RbYGeS4 [P2_1/m] / r²SCAN+rVV10 (remark: elastically unstable) / C11: 78.2 GPa / C12: 14.4 GPa / C13: 12.3 GPa / C22: 63.8 GPa / C23: 8.0 GPa / C33: 48.8 GPa
Y2IrPtSi4 [Amm2] / DFT (r2SCAN) / C11: 210 GPa / C12: 83.1 GPa / C13: 130 GPa / C22: 189 GPa / C23: 110 GPa / C33: 232 GPa